We ran r2SCAN on an In atom (with a share of the trapped electrons; neighbours O at 2.09, 2.13, 2.22 and 2.23 Å; nearest metal In at 2.72 Å; 3.64 Å from the defect) at interstitial H (charge -1; as a hydroxyl; nearest metals Ga at 2.4 Å, Zn at 2.6 Å, In at 2.8 Å, Zn at 3.3 Å and Zn at 3.4 Å) in amorphous InGaZnO4 of low density (4.75 g/cm³) (remark: such values missed their lab check, which had only other elements; a learned potential made the glass; metals trap two of the electrons, and in HSE06 such forms are almost never as stable as charge +1; includes a lasting rearrangement of the glass; the sign means little, as η is near 1) and found that its QCC C_Q for In-115 is 262 MHz and its electric-field-gradient (EFG) asymmetry η is 0.99.